Crystal	Case	Theory	Remark	Activation barrier (from the adsorbed state) [eV]	Transition-state energy (relative to the separated reactants) [eV]	Reverse barrier [eV]	Overall barrier (largest rise from any state to a later one) [eV]
otherwise Cl-covered Si(001) with a (2×1) reconstruction	reaction SiHCl3(g) → SiHCl2* + Cl* (dissociative adsorption) at the two atoms of one dimer (bare Si and bare Si), surface cell area 2.36 nm²	HSE06-D3(BJ)//r²SCAN+rVV10 with a ωB97M-V cluster correction	r2SCAN+rVV10 missed its lab check on barriers	0.40	-0.36	1.88	0.40